Calculated properties

With r2SCAN meta-GGA, we obtain for Zr2TiZn [#131] an electron-phonon resistivity at 300 K of 53.4 μΩ cm.